First-principles data

Formula, Symmetry, System, Functional, Remark, Energy of substitution [eV]
trigonal hafnium diselenide, "P-3m1, no. 164", "P_Se, -0.75% biaxial strain in the (0001) plane, 1/18 doping", MS2, doubtful: it includes the strain energy of another functional's geometry, 2.03
KPd2O3, R-3m, "Sr substituting for K, 1 in 8", r²SCAN, -, -1.85